Simulation summary

| crystal | case | theory | remark | smallest single-jump activation barrier [eV] | E_sol at the saddle point of the easiest hop, referenced to bulk Y [eV] |
|---|---|---|---|---|---|
| an extra Y atom in amorphous Ta75Si25 | relaxed from the largest voids, mean over sites | PBEsol on r2SCAN geometries | the same calculation in r2SCAN missed its lab check; a learned potential made the glass; single hops understate the barrier to diffusion | 2.01 | 4.80 |